Compound & System & Theory & Remark & Result \\
\hline
amorphous InGaZnO4 quenched at 270 K/ps & O atom (neighbours Ga at 1.83 Å (which has 4 O), Ga at 1.85 Å (4 O), Zn at 1.98 Å (5 O); 3.2 Å from the defect) at an O vacancy holding one H (charge +1; as H on metal; the missing O was bonded to 2 In and 2 Zn; nearest metals Zn at 2.0 Å, Zn at 2.0 Å, In at 2.1 Å, Zn at 3.2 Å and Ga at 3.3 Å) & HSE06 on r²SCAN geometries & such values missed their lab check; a learned potential made the glass; includes a lasting rearrangement of the glass & quadrupole coupling C_Q of ¹⁷O 4.70 MHz; field-gradient asymmetry η 0.65 \\
amorphous In-Ga-Zn oxide (In:Ga:Zn = 2:1:1) & O atom (bonded to 4 In at 2.09 to 2.23 Å), defect-free, quenched sample 5 & r²SCAN with semicore states & such values missed their lab check; a learned potential made the glass & quadrupole coupling C_Q of ¹⁷O 2.14 MHz \\
a-GaZnO (Ga:Zn = 1:5) & O atom (bonded to 1 Ga and 3 Zn at 1.88 to 2.17 Å), pristine structure from quench run 1 & HSE06 on r²SCAN geometries & such values missed their lab check; a learned potential made the glass; the sign means little, as η is near 1 & quadrupole coupling C_Q of ¹⁷O -2.52 MHz \\
amorphous indium gallium zinc oxide with an atomic ratio of In:Ga:Zn = 4:2:3 & O atom (bonded to 4 In at 2.20 to 2.40 Å), pristine structure from quench run 3 & r²SCAN with semicore states & such values missed their lab check; a learned potential made the glass & quadrupole coupling C_Q of ¹⁷O -2.49 MHz \\
am-Ga2O3 & O atom (bonded to 4 Ga; 2.82 Å from the defect) at an O vacancy (charge +2; the missing O was bonded to 3 Ga; nearest metals Ga at 1.9 Å, Ga at 2.1 Å, Ga at 2.3 Å, Ga at 3.0 Å and Ga at 3.1 Å) & LAK on r²SCAN geometries & such values missed their lab check; a learned potential made the glass; includes a lasting rearrangement of the glass & quadrupole coupling C_Q of ¹⁷O -3.38 MHz \\
a-InZnO (In:Zn = 1:5) & O atom (bonded to 4 Zn; 3.63 Å from the defect) at interstitial H (charge -1; as H on metal; nearest metals Zn at 1.6 Å, Zn at 1.9 Å, Zn at 2.4 Å, Zn at 2.4 Å and Zn at 2.9 Å) & HSE06 on r²SCAN geometries & such values missed their lab check; a learned potential made the glass; usually not the lowest form at this charge & quadrupole coupling C_Q of ¹⁷O -2.42 MHz \\
a-InGaO (In:Ga = 1:5) & O atom (bonded to 3 Ga; 3.51 Å from the defect) at an O vacancy (charge +2; the missing O was bonded to 3 Ga; nearest metals Ga at 1.7 Å, Ga at 2.1 Å, Ga at 2.2 Å, Ga at 2.4 Å and Ga at 3.2 Å) & HSE06 on r²SCAN geometries & such values missed their lab check; a learned potential made the glass & quadrupole coupling C_Q of ¹⁷O 5.93 MHz \\
amorphous indium gallium zinc oxide with an atomic ratio of In:Ga:Zn = 2:2:1 & O atom (bonded to 2 In and 1 Ga at 1.84 to 2.20 Å), pristine structure from quench run 3 & LAK on r²SCAN geometries & such values missed their lab check; a learned potential made the glass & quadrupole coupling C_Q of ¹⁷O 4.97 MHz \\
amorphous Ga-Zn oxide (Ga:Zn = 5:1) & O atom (bonded to 3 Ga; 2.64 Å from the defect) at interstitial H (charge +1; as a hydroxyl; nearest metals Ga at 2.4 Å, Ga at 2.6 Å, Ga at 2.6 Å, Ga at 2.8 Å and Ga at 3.4 Å) & HSE06 on r²SCAN geometries & such values missed their lab check; a learned potential made the glass; includes a lasting rearrangement of the glass & quadrupole coupling C_Q of ¹⁷O 5.25 MHz \\
amorphous indium gallium zinc oxide with an atomic ratio of In:Ga:Zn = 5:1:3 & O atom (bonded to 1 In, 1 Ga and 1 Zn; to 1 In, 1 Ga and 2 Zn without the defect; 2.49 Å from the defect) at interstitial H (charge +1; as a hydroxyl; nearest metals Ga at 2.4 Å, Zn at 2.5 Å, Zn at 2.6 Å, Zn at 3.1 Å and Ga at 3.2 Å) & HSE06 on r²SCAN geometries & such values missed their lab check; a learned potential made the glass; includes a lasting rearrangement of the glass & quadrupole coupling C_Q of ¹⁷O -5.10 MHz \\
amorphous indium gallium zinc oxide with an atomic ratio of In:Ga:Zn = 5:1:6 & O atom (bonded to 2 In and 2 Zn; 3.46 Å from the defect) at an O vacancy (charge 0; the missing O was bonded to 2 In and 2 Zn; nearest metals Zn at 1.7 Å, In at 1.8 Å, In at 2.0 Å, Zn at 2.4 Å and Zn at 3.1 Å) & r²SCAN & such values missed their lab check; a learned potential made the glass & quadrupole coupling C_Q of ¹⁷O 2.79 MHz; field-gradient asymmetry η 0.29 \\
amorphous indium gallium zinc oxide with an atomic ratio of In:Ga:Zn = 3:1:2 & O atom (bonded to 3 In and 1 Zn; 2.74 Å from the defect) at an O vacancy (charge 0; the missing O was bonded to 3 In; nearest metals In at 1.3 Å, In at 1.9 Å, In at 2.6 Å, In at 3.6 Å and Zn at 3.8 Å) & HSE06 on r²SCAN geometries & such values missed their lab check; a learned potential made the glass & quadrupole coupling C_Q of ¹⁷O -1.49 MHz \\